DFT results

Crystal, Space group, Case, Theory, Theoretical band gap [eV]
AgAu2, Cmcm, -, PBE, 0.00
BaCaTi2O6, P4/mmm, "biaxial ε_∥ = +1.5%, (110) plane", PBE, 1.69
KLi2BN2, I4/mmm, +0.5% biaxial strain in the (110) plane, PBEsol, 3.46
Cd2SnSiO6, R3, -, PBEsol, 1.60
Ti2V2Si3Pd, Pmmm, on the lattice of Ti2V2Si3Ge, PBEsol, 0.00
Cd2Mg6S5Se3, P3m1, "biaxial ε_∥ = +1.5%, (0001) plane", PBE0@PBE, 3.05
Zn2AsBr, R3m, +2.25% uniaxial strain along [11-20], r2SCAN, 0.00
Pb4FeRuTa2O12, I4/mmm, -, PBEsol, 0.00